Calculated properties

When normal In-O bond near the interface of a-HfO2 on a-In3GaZn2O8 (2.3 Å into the amorphous In3GaZn2O8 from interface 1, total charge 0, reaction: In-O + H2 → In-H + H-O) is calculated with HSE06 (remark: one path at one site in one model; the bonds that change differ from those named; not checked against measurements), the energy of the initial state relative to the neutral site alone and H2 in the gas is 0.54 eV, the energy of the transition state relative to the neutral site alone and H2 in the gas is 1.59 eV and the energy of the final state relative to the neutral site alone and H2 in the gas is 1.19 eV.
When near-interface V_O, monoclinic HfO2(001) on amorphous SiO2 (0.2 Å into the monoclinic HfO2 from interface 1, total charge 0, reaction: the O vacancy + H2 → 2 H on its cations) is calculated with RPBE (remark: one path at one site in one model; not checked against measurements), the energy of the initial state relative to the neutral site alone and H2 in the gas is 0.12 eV, the energy of the transition state relative to the neutral site alone and H2 in the gas is 1.17 eV and the energy of the final state relative to the neutral site alone and H2 in the gas is -0.25 eV.
When normal Hf-O bond near the interface of a-HfO2 on a-InGaZnO4 (2.3 Å into the amorphous HfO2 from interface 1, total charge 0, reaction: Hf-O + H2 → Hf-H + H-O) is calculated with r²SCAN+rVV10 (remark: one path at one site in one model; not checked against measurements), the energy of the initial state relative to the neutral site alone and H2 in the gas is 1.18 eV, the energy of the transition state relative to the neutral site alone and H2 in the gas is 1.55 eV and the energy of the final state relative to the neutral site alone and H2 in the gas is 1.21 eV.
When an O vacancy near the interface of amorphous Al2O3 on amorphous InGaZnO4 (1.4 Å into the amorphous Al2O3 from interface 2, total charge 0, reaction: the O vacancy + H2 → 2 H on its cations) is calculated with r²SCAN+rVV10 (remark: one path at one site in one model; not checked against measurements), the energy of the initial state relative to the neutral site alone and H2 in the gas is 0.12 eV, the energy of the transition state relative to the neutral site alone and H2 in the gas is 1.41 eV and the energy of the final state relative to the neutral site alone and H2 in the gas is -0.52 eV.
When near-interface O vacancy in Si4O5N2/Si(001) (0.8 Å into the amorphous Si4O5N2 from interface 1, total charge 0, reaction: among the atoms of Si-Si + H2, a step that breaks H-H and forms Si-H and Si-H) is calculated with HISS (remark: one path at one site in one model; not checked against measurements), the energy of the initial state relative to the neutral site alone and H2 in the gas is 0.39 eV and the energy of the final state relative to the neutral site alone and H2 in the gas is -2.11 eV.
We ran r²SCAN+rVV10 on a regular Hf-O bond near the interface of amorphous HfO2 on amorphous InGa3Zn2O8 (3.0 Å into the amorphous HfO2 from interface 1, total charge 0, reaction: Hf-O + H2 → Hf-H + H-O) (remark: one path at one site in one model; the reactants have a lower arrangement; not checked against measurements) and found that its energy of the initial state relative to the neutral site alone and H2 in the gas is 1.12 eV.
When V_O near the a-SiO2/a-InGaZnO4 interface (5.5 Å into the amorphous SiO2 from interface 1, total charge 0, reaction: Si-Si + H2 → Si-H + H-Si) is calculated with HISS (remark: one path at one site in one model; may include a change elsewhere in the stack; not checked against measurements), the energy of the initial state relative to the neutral site alone and H2 in the gas is -0.01 eV, the energy of the transition state relative to the neutral site alone and H2 in the gas is 2.42 eV and the energy of the final state relative to the neutral site alone and H2 in the gas is -0.51 eV.
We ran HSE06 on an O vacancy near the interface of amorphous Al2O3 on amorphous InGaZn4O7 (0.2 Å into the amorphous InGaZn4O7 from interface 2, total charge 0, reaction: the O vacancy + H2 → 2 H on its cations) (remark: one path at one site in one model; an end point may not be fully relaxed; not checked against measurements) and found that its energy of the initial state relative to the neutral site alone and H2 in the gas is 0.33 eV and its energy of the transition state relative to the neutral site alone and H2 in the gas is 1.08 eV.
We ran r²SCAN+rVV10 on V_O near the a-HfO2/a-InGaZn4O7 interface (1.0 Å into the amorphous HfO2 from interface 1, total charge 0, reaction: the O vacancy + H2 → 2 H on its cations) (remark: one path at one site in one model; not checked against measurements) and found that its energy of the initial state relative to the neutral site alone and H2 in the gas is 0.27 eV, its energy of the transition state relative to the neutral site alone and H2 in the gas is 0.34 eV and its energy of the final state relative to the neutral site alone and H2 in the gas is -1.20 eV.
We ran HSE06 on an O vacancy near the interface of amorphous Al2O3 on cubic bixbyite In2O3(001) (5.2 Å into the amorphous Al2O3 from interface 1, total charge 0, reaction: the O vacancy + H2 → 2 H on its cations) (remark: one path at one site in one model; not checked against measurements) and found that its energy of the initial state relative to the neutral site alone and H2 in the gas is 0.72 eV, its energy of the transition state relative to the neutral site alone and H2 in the gas is 1.53 eV and its energy of the final state relative to the neutral site alone and H2 in the gas is -0.73 eV.
When V_O near the a-Al2O3/a-In3GaZn2O8 interface (0.6 Å into the amorphous In3GaZn2O8 from interface 2, total charge 0, reaction: the O vacancy + H2 → 2 H on its cations) is calculated with RPBE (remark: one path at one site in one model; not checked against measurements), the energy of the initial state relative to the neutral site alone and H2 in the gas is 0.91 eV.
We ran r2SCAN on an ordinary bond between two Si atoms near the SiO2/Si(001) boundary in model 2 (1.9 Å into the Si from interface 1, total charge 0, reaction: Si-Si + H2 → Si-H + H-Si) (remark: one path at one site in one model; not checked against measurements) and found that its energy of the initial state relative to the neutral site alone and H2 in the gas is 0.09 eV, its energy of the transition state relative to the neutral site alone and H2 in the gas is 1.93 eV and its energy of the final state relative to the neutral site alone and H2 in the gas is 0.03 eV.